Computed values

MVS predicts that rhombohedral AsCdSeTl (R3m, no. 160) has a hole effective mass (harmonic mean over directions) of 0.125 m₀.